Computed values

When Ag(Hf) in monoclinic hafnium oxide [P21/c] (N↑ − N↓ equivalent to 0 μB at q = -1 and 1 μB at q = -2) is calculated with HSE06 (remark: such values missed their lab check), the reorganization energy in charge state -1, from the optimized geometry of charge state -2 is 1.16 eV, the Huang–Rhys factor in charge state -1, starting from the geometry of charge state -2 is 34, the effective phonon energy at charge -1, -1/-2 configuration coordinate is 29 meV, the reorganization energy in charge state -2, from the optimized geometry of charge state -1 is 1.25 eV, the Huang–Rhys factor in charge state -2, starting from the geometry of charge state -1 is 40 and the effective phonon energy at charge -2, -1/-2 configuration coordinate is 26 meV.